Computed values

Compound	System	Method	Remark	Result
amorphous SiO2 film surface with an areal OH density of 4.1/nm²	reaction O-H* + MoO2Cl2 → O-MoO2Cl* + HCl at a full inhibitor layer of (dimethylamino)dimethyl(3,3,3-trifluoropropyl)silane (bound by SiMe2(C2H4CF3)(NMe2) + H* → SiC5H10F3* + C2H7N; 2.1 per nm²), 1.45 nm² slab cell, gas phase at 10 Pa	transition-state theory on rev-vdW-DF2//r2SCAN+rVV10	not checked against measurements; an unconfirmed saddle; one patch of a glass that a learned potential made; the slab has a lower form; with estimated vibrations	log10(net TOF / s⁻¹) at 250 °C, without competing reactions -5.9; log10(net TOF / s⁻¹) at 400 °C, without competing reactions -4.8; log10(net TOF / s⁻¹) at 550 °C, without competing reactions -4.1
clean ruthenium (0001) surface	reaction C3H7O* + H2O → iPrOH + OH* at a full inhibitor layer of isopropanol (bound by iPrOH → C3H7O* + ½ H2; 3.8 per nm²), 1.57 nm² slab cell, gas phase at 10 Pa	transition-state theory on r2SCAN+rVV10	this method missed its lab check on layers' densities and losses; a lower path may exist; a structure isn't fully relaxed; includes a rearrangement of the surface; the loss may only thin the layer	log10(net TOF / s⁻¹) at 150 °C, without competing reactions -0.8; log10(net TOF / s⁻¹) at 250 °C, without competing reactions 0.4; log10(net TOF / s⁻¹) at 350 °C, without competing reactions 0.7; log10(net TOF / s⁻¹) at 450 °C, without competing reactions 0.8
amorphous HfO2 film surface with an areal OH density of 6.7/nm²	reaction O-H* + SiH3Cl → O-SiH3* + HCl, 1.19 nm² slab cell, gas phase at 10 Pa	transition-state theory on HSE06-D3(BJ)//r2SCAN+rVV10	r2SCAN+rVV10 missed its lab check on sticking probabilities; a lower path may exist; one patch of a glass that a learned potential made; other bonds change too	log10(net TOF / s⁻¹) at 150 °C, without competing reactions -3.2; log10(net TOF / s⁻¹) at 250 °C, without competing reactions -2.5; log10(net TOF / s⁻¹) at 350 °C, without competing reactions -2.1; log10(net TOF / s⁻¹) at 450 °C, without competing reactions -1.7
clean copper (111) surface	reaction [C5H4N]* + Ru(PhEt)(Et-chd) → [C5H4N]Ru(PhEt)* + Et-chd (Ru(PhEt)(Et-chd) = (1-ethyl-1,4-cyclohexadiene)(ethylbenzene)ruthenium) at a full inhibitor layer of pyridine (bound by pyridine → C5H4N* + ½ H2; 4.7 per nm²), less one molecule per cell,, 1.48 nm² slab cell, gas phase at 10 Pa	transition-state theory on optB88-vdW//r2SCAN+rVV10	not checked against measurements; from a constrained structure, not a true saddle; with estimated vibrations	log10(net TOF / s⁻¹) at 150 °C, without competing reactions -19.3; log10(net TOF / s⁻¹) at 250 °C, without competing reactions -15.5; log10(net TOF / s⁻¹) at 350 °C, without competing reactions -12.9
TiN (100), bare	reaction NiCp2 → Ni(C5H5)* + C5H5* (NiCp2 = bis(cyclopentadienyl)nickel) at a full inhibitor layer of aniline (bound by aniline → C6H6N* + ½ H2; 4.5 per nm²), 1.78 nm² slab cell, gas phase at 10 Pa	transition-state theory on rev-vdW-DF2//r2SCAN+rVV10	not checked against measurements; from a constrained structure, not a true saddle; its electronic state is in doubt; the final products' energy is unknown; with estimated vibrations	log10(net TOF / s⁻¹) at 150 °C, without competing reactions -89.8; log10(net TOF / s⁻¹) at 250 °C, without competing reactions -72.6; log10(net TOF / s⁻¹) at 350 °C, without competing reactions -60.9
clean tungsten (110) surface	reaction [C4H10O3Si]H* + Hf(NMe2)4 → [C4H10O3Si]Hf(NMe2)3* + HNMe2 (Hf(NMe2)4 = tetrakis(dimethylamido)hafnium) at a full inhibitor layer of butyltrihydroxysilane (bound by Si(nBu)(OH)3 → SiC4H11O3* + ½ H2; 5.4 per nm²), less one molecule per cell,, 1.48 nm² slab cell, gas phase at 10 Pa	transition-state theory on r2SCAN+rVV10	not checked against measurements; the reference layer relaxed to a lower form; with estimated vibrations	log10(net TOF / s⁻¹) at 150 °C, without competing reactions -13.1; log10(net TOF / s⁻¹) at 250 °C, without competing reactions -11.9; log10(net TOF / s⁻¹) at 350 °C, without competing reactions -11.1
0.50 ML O/Mo(110) in the (2×1) phase (3-fold hollow sites)	reaction MoCl5 → MoCl4* + Cl* at a full inhibitor layer of butanethiol (bound by BuSH → C4H9S* + ½ H2; 5.0 per nm²), 1.82 nm² slab cell, gas phase at 10 Pa	transition-state theory on r2SCAN+rVV10	not checked against measurements; each molecule is taken to wait as the bound ion; from a constrained structure, not a true saddle; includes a rearrangement of the surface; the adsorbed precursor is ionized, so this holds only at about one per cell; the product can fall back, so it assumes a further step that takes 1 s; with estimated vibrations	log10(net TOF / s⁻¹) at 250 °C, without competing reactions -12.4; log10(net TOF / s⁻¹) at 400 °C, without competing reactions -8.7; log10(net TOF / s⁻¹) at 550 °C, without competing reactions -9.3
amorphous Al2O3 film surface with an areal OH density of 7.2/nm²	reaction O-H* + MoO2Cl2 → O-MoO2Cl* + HCl at a full inhibitor layer of pinacolborane (bound by HBpin + H* → BC6H12O2* + H2; 2.7 per nm²), 1.11 nm² slab cell, gas phase at 10 Pa	transition-state theory on optB88-vdW//r2SCAN+rVV10	not checked against measurements; from a constrained structure, not a true saddle; one patch of a glass that a learned potential made; the slab has a lower form; with estimated vibrations	log10(net TOF / s⁻¹) at 250 °C, without competing reactions -4.5; log10(net TOF / s⁻¹) at 400 °C, without competing reactions -3.7; log10(net TOF / s⁻¹) at 550 °C, without competing reactions -3.2